formula, space group, system, functional, remark, result
AgGa2Se4, No. 111, "Li_Ag, substituted fraction x = 1/4", r2SCAN, -, substitution energy E_sub -1.80 eV
Mg2ScY3, No. 123, "neutral Sc_Mg, 54 atoms per supercell", PBEsol, -, density of states N(E) averaged over approximately EF ± 0.4 eV 1.321 states/eV per atom
Bi2La6Zn, No. 189, -, r2SCAN, -, density of states N(E) averaged over approximately EF ± 0.4 eV 1.264 states/eV per atom
Si6GeSn5, Cm, "neutral Si vacancy (site 4 of 6), 36-atom cell, from the pure elements", AM05, doubtful: it includes the strain energy of another functional's geometry, E_form 0.68 eV
As4BeGe2Zn(100) surface, No. 82, film thickness 13.8 Å, HSE06, -, conduction band minimum below the vacuum level 4.08 eV
CsSr2Nb3O10, P4/mmm, "neutral Sr vacancy, 32-atom cell, from the pure elements", r2SCAN+D3(BJ), -, E_form 10.31 eV
Sc3Cu, Pnma, "(010) surface, 13.0 Å film", PBEsol, -, work function Φ 3.17 eV
B2BaGeO6, No. 148, "P_O, substituted fraction x = 1/24", r2SCAN, -, substitution energy E_sub 6.93 eV